| Formula | Space group | System | Theory | Remark | Result | lab value |
|---|---|---|---|---|---|---|
| HfZr3N4 | C2/m | - | GGA-PBEsol | - | density of electronic states g(E) within roughly 0.4 eV on either side of the Fermi level 0.322 states/eV per atom | - |
| (100)-oriented ordered Sr0.5Ca0.5TiO3 surface | I-42m, no. 121 | 10.8 Å film | HSE | - | calculated Eg 4.16 eV | - |
| Bi3GaO6 | R3, no. 146 | - | PBE+D3(BJ) | doubtful: it includes the strain energy of another functional's geometry | E_form -1.33 eV/atom | - |
| (001)-oriented Au2Sc surface | I4/mmm, no. 139 | 4.4 Å film | GGA-PBE | - | mean nearest-neighbour distance 2.934 Å; slab thickness between the outermost nuclei 2.987 Å; shortest interatomic distance 2.934 Å | - |
| (010)-oriented ordered Hf0.5Zr0.5O2 surface | P21/m, no. 11 | 5.4 Å film | PBE0@PBE | - | calculated Eg 5.76 eV | - |
| Au5Sn | R32 | - | GGA-PBE | - | density of electronic states g(E) within roughly 0.4 eV on either side of the Fermi level 0.297 states/eV per atom | - |
| Sc2Ge2S5 | P-3m1 | sheet, 2 layers | rev-vdW-DF2 | - | average electron effective mass 0.26 m0 | - |
| (110)-oriented Hg2K surface | Imma, no. 74 | 6.5 Å film | r²SCAN | doubtful | WF 2.69 eV | - |
| AlCNb2 MAX phase | P63/mmc, no. 194 | germanium substituting for aluminum, 1 in 8 | LAK | doubtful: it includes the strain energy of another functional's geometry | energy of substitution 0.45 eV | - |
| (11-20)-oriented As2GaIn2P surface | P3m1, no. 156 | 6.3 Å film | HSE | - | calculated minimum direct band gap 1.460 eV | - |
| ordered W0.5Mo0.5N | Pmm2, no. 25 | - | PET-OMat-S (machine-learned potential) | - | bulk modulus K 353 GPa | - |
| Sn | Fm-3m | (111) surface, 16.4 Å film | LDA | - | WF 4.19 eV | Sn (phase not stated): work function = 4.42 eV (polycrystal, less well substantiated, contact potential difference) |
| 2H-cadmium iodide | - | nanosheet, 2 layers | GGA-PBE | - | hole eff. mass (directional harmonic avg.) 0.584 m0 | - |
| (110)-oriented Heusler AlMn2V surface | - | 6.1 Å film | GGA-PBE | doubtful | net magnetization 0.80 μB/atom | - |
| B2 ruthenium aluminide | - | arsenic substituting for aluminum, 1 in 16 | GGA-PBEsol | - | energy of substitution 0.37 eV | - |
| (110)-oriented ordered Mg0.75Zn0.25O surface | P4/mmm, no. 123 | 4.2 Å film | GGA-PBEsol | - | mean nearest-neighbour distance 2.100 Å; slab thickness between the outermost nuclei 2.258 Å; shortest interatomic distance 2.095 Å | - |